Computed values

Within PBEsol ΔSCF on r²SCAN+rVV10 geometries, an N atom (bonded to 3 C and Al) of intact adsorbed AlH3(NMe3) on Ru(0001) fully covered with fcc-site H (coverage = 0.99/nm2) (remark: not checked against measurements; the hole is probably overscreened in this small cell) is found to have a core-level N 1s binding-energy shift (relative to N bonded to 3 C and Al in gaseous AlH3(NMe3), after adding the adsorbate-free surface's work function) of -0.42 eV. Within LC-ωPBE-D3(BJ)/SMD//B3LYP-D4 with no outer waters and a literature proton hydration energy, the reaction [Hf(C2H3O2)(OH)(H2O)4]²⁺ + H2O = [Hf(C2H3O2)(OH)2(H2O)4]⁺ + H⁺ in water (ligand, in any protonation state: acetate) (remark: the same calculation in ωB97M-V/SMD missed its lab check; the method's mean absolute error on like measurements is 4.1 log units) is found to have a pKa at 25 °C of 4.3.